Sr₂PdGa₄Ge₃ (strontium palladium gallium germanide) (#115) by r2SCAN => electrons per atom (filled shells, Pd 4d) 9.4, band centre from the Fermi level (filled shells, Pd 4d) -3.11 eV, electrons per atom (filled shells, Ga 4s) 1.2, band centre from the Fermi level (filled shells, Ga 4s) -6.54 eV, electrons per atom (filled shells, Ga 4p) 2.2, band centre from the Fermi level (filled shells, Ga 4p) -3.89 eV
dysprosium oxymolybdate (Dy₂MoO₆) (#15) by r2SCAN => electrons per atom (filled shells, Dy 5d) 1.2, band centre from the valence band top (filled shells, Dy 5d) -2.98 eV, electrons per atom (filled shells, Mo 4d) 3.3, band centre from the valence band top (filled shells, Mo 4d) -5.10 eV, electrons per atom (filled shells, O 2p) 4.8, band centre from the valence band top (filled shells, O 2p) -2.76 eV
Zr₃TiIn intermetallic (#63) by r2SCAN => electrons per atom (filled shells, Zr 4d) 3.1, band centre from the Fermi level (filled shells, Zr 4d) -1.37 eV, electrons per atom (filled shells, Ti 3d) 2.8, band centre from the Fermi level (filled shells, Ti 3d) -1.13 eV, electrons per atom (filled shells, In 5s) 1.1, band centre from the Fermi level (filled shells, In 5s) -5.93 eV
C₄₈H₂₆S₂ (#5) by r²SCAN+rVV10 => electrons per atom (filled shells, C 2p) 3.1, electrons per atom (filled shells, H 1s) 0.7, band centre from the valence band top (filled shells, H 1s) -6.34 eV, electrons per atom (filled shells, S 3p) 3.8, band centre from the valence band top (filled shells, S 3p) -4.07 eV
Y₄As₃ (yttrium arsenide) (#166) by r²SCAN+rVV10 => electrons per atom (filled shells, Y 4d) 1.9, electrons per atom (filled shells, As 4s) 1.5, band centre from the Fermi level (filled shells, As 4s) -10.81 eV, electrons per atom (filled shells, As 4p) 3.9, band centre from the Fermi level (filled shells, As 4p) -2.77 eV
Y₃BiTe₂ (yttrium bismuth telluride) (#71) by r²SCAN+rVV10 => electrons per atom (filled shells, Y 4d) 2.2, electrons per atom (filled shells, Bi 6s) 1.6, band centre from the Fermi level (filled shells, Bi 6s) -11.68 eV, electrons per atom (filled shells, Bi 6p) 3.9, band centre from the Fermi level (filled shells, Bi 6p) -3.06 eV, electrons per atom (filled shells, Te 5s) 1.6
RaCuOsO₅ (radium copper osmium oxide) (#15) by r²SCAN+U => electrons per atom (filled shells, Cu 3d) 9.6, band centre from the Fermi level (filled shells, Cu 3d) -2.30 eV, electrons per atom (filled shells, Os 5d) 5.0, band centre from the Fermi level (filled shells, Os 5d) -5.95 eV, electrons per atom (filled shells, O 2p) 5.0, band centre from the Fermi level (filled shells, O 2p) -4.10 eV
Sr11Re4O24 (I41/a) by r2SCAN => electrons per atom (filled shells, Re 5d) 3.9, band centre from the valence band top (filled shells, Re 5d) -6.75 eV, electrons per atom (filled shells, O 2p) 5.0, band centre from the valence band top (filled shells, O 2p) -4.20 eV
Mg₅Ga₃ intermetallic (#140) by r2SCAN => electrons per atom (filled shells, Ga 4s) 1.6, band centre from the Fermi level (filled shells, Ga 4s) -6.25 eV, electrons per atom (filled shells, Ga 4p) 3.3, band centre from the Fermi level (filled shells, Ga 4p) -2.56 eV
SrNi₃Sn₂ intermetallic (#194) by r2SCAN => electrons per atom (filled shells, Ni 3d) 9.0, band centre from the Fermi level (filled shells, Ni 3d) -1.66 eV, electrons per atom (filled shells, Sn 5s) 1.6, band centre from the Fermi level (filled shells, Sn 5s) -7.79 eV, electrons per atom (filled shells, Sn 5p) 3.3, band centre from the Fermi level (filled shells, Sn 5p) -2.94 eV
S3 Sb1 Sc4 (#194) by r2SCAN => electrons per atom (filled shells, S 3p) 4.8, band centre from the Fermi level (filled shells, S 3p) -5.55 eV
Au₂Pb intermetallic (#227) by r2SCAN => electrons per atom (filled shells, Au 5d) 9.7, band centre from the Fermi level (filled shells, Au 5d) -4.11 eV, electrons per atom (filled shells, Pb 6s) 1.9, band centre from the Fermi level (filled shells, Pb 6s) -7.90 eV, electrons per atom (filled shells, Pb 6p) 2.3, band centre from the Fermi level (filled shells, Pb 6p) -3.06 eV